Calculated properties

NiI3 [R-3, No. 148] | r²SCAN+U+rVV10 | energy of formation: -0.09 eV/atom
C11H12ClO4P [P-1] | r²SCAN+rVV10 | energy of formation: -0.35 eV/atom
CuYCsBr6 [P1, No. 1] | r²SCAN+rVV10 | energy of formation: -1.53 eV/atom
BiGa3In3 [R-3, No. 148] | r2SCAN | energy of formation: 0.09 eV/atom
Co4DyB [P6/mmm, No. 191] | r2SCAN | energy of formation: -0.23 eV/atom
Al14Ca13 [C2/m, No. 12] | r2SCAN | energy of formation: -0.30 eV/atom
SnBaP2Se8 [P-3, No. 147] | r²SCAN+rVV10 | energy of formation: -0.56 eV/atom
Ni2Ti3VP6O24 [P1, No. 1] | r²SCAN+U | energy of formation: -2.59 eV/atom
C19H14N2O4 [P-1, No. 2] | r²SCAN+rVV10 | energy of formation: -0.18 eV/atom
Pr2Rh3Si [R-3m] | r2SCAN | energy of formation: -0.86 eV/atom
BaCuBi2 [P4/nmm] | r²SCAN+rVV10 | energy of formation: -0.50 eV/atom
La4Ba [I4/mmm, No. 139] | r2SCAN | energy of formation: 0.04 eV/atom
IrPbF7 [P-1, No. 2] | r²SCAN+rVV10 | energy of formation: -2.03 eV/atom
Ga3Cu7Y2 [P2/m, No. 10] | r2SCAN | energy of formation: -0.37 eV/atom
HfSrS3 [C2/m, No. 12] | r2SCAN | energy of formation: -2.04 eV/atom
Bi3Sn3Sb [P-1, No. 2] | r²SCAN+rVV10 | energy of formation: 0.06 eV/atom